DFT results

Formula; Symmetry; Case; Functional; Total energy with respect to the Pm configuration with 100% unlike-atom pairs [meV per atom]
InGaTeS; Pm; Pm order with 0% unlike pairs; HSE06+D3; 7.456